Simulation summary

Ti2Fe3Pt4 in C2/m, (001) surface, 7.7 Å film by HISS => work function φ 4.13 eV
BaAg2GaGe in P4/nmm, (1 0 0) face, 4.5 Å film by HSEsol => work function φ 3.07 eV
Rh2ZnIn2 in P4/mbm, (1 0 0) face, 9.8 Å film by HSE => work function φ 4.13 eV
LaAuSn in F-43m, (110) surface, 7.3 Å film by DFT-LDA => work function φ 3.96 eV
Pt5AgZn6 in Cmmm, (010) surface, 6.0 Å film by GGA-PBEsol (remark: doubtful) => work function φ 4.85 eV
TiNbMo in P3m1, (11-20) face, 6.7 Å film by GGA-PBEsol => work function φ 4.63 eV
PtSbSe in Pmn21, (010) surface, 20.7 Å film by HSEsol => work function φ 4.43 eV
Sc2ZrIn in I4/mmm, (1 0 0) face, 10.9 Å film by r²SCAN => work function φ 3.47 eV